Computed values

* the reaction AlH3Cl* + TiCl3* → TiHCl3* + AlH2Cl* on Al-terminated γ-TiAl(110): rev-vdW-DF2 (remark: this method missed its lab check; a bond is so stretched that an adsorbate may be little more than its pieces) activation barrier from reactants adsorbed at infinite separation 0.11 eV
* decomposition of adsorbed CCHCHCCHCC to adsorbed CHCCHCC and adsorbed CHC on the Mo(110) surface: rev-vdW-DF2 C···C distance in the TS, breaking bond 1.80 Å, ν_imag of the transition state (magnitude, slab frozen) 269 cm^-1, net Bader charge of the adsorbate at the transition state -3.40 e, ZPVE correction to the forward barrier height -0.13 eV